DFT results

reaction Ni(tmeda)Cl2* → Ni(CH3N(CH2)CH2CH2N(CH3)CH3)Cl2* + H* on Ni/Si-terminated NiSi(111) precovered with 2.6 H per nm², 1.54 nm² cell, tmeda: tetramethylethylenediamine by optB88-vdW//rev-vdW-DF2 (remark: the same calculation in rev-vdW-DF2 missed its lab check on clean surfaces' barriers; an adsorbed state may be short-lived; only an estimate, as no saddle converged) → activation energy from the adsorbed reactant 2.42 eV
NiCl$_2$* → NiCl* + Cl* on the Al-terminated NiAl(100) surface by optB88-vdW//rev-vdW-DF2 (remark: the same calculation in rev-vdW-DF2 missed its lab check; it probably has a faster way to split) → activation energy from the adsorbed reactant 0.16 eV, apparent activation energy relative to the gas-phase reactant -5.39 eV
the reaction Cu(Me-amd)* → Cu(CH3NC(CH3)NCH2)* + H* on Al/Cu-terminated η2-CuAl(001) (axes b < c < a), Me-amd: N,N'-dimethylacetamidinate by r2SCAN+rVV10//rev-vdW-DF2 (remark: the same calculation in rev-vdW-DF2 missed its lab check; the barrier may be too low, as DFT didn't follow the whole path) → activation energy from the adsorbed reactant 1.62 eV, apparent activation energy relative to the gas-phase reactant -3.35 eV
dissociation step AlH(N(CH$_3$)$_3$)(ad) → AlH(ad) + N(CH$_3$)$_3$(ad) on the Al-terminated Ni$_2$Al$_3$(10-11) slab by rev-vdW-DF2 (remark: this method missed its lab check) → activation energy from the adsorbed reactant 0.68 eV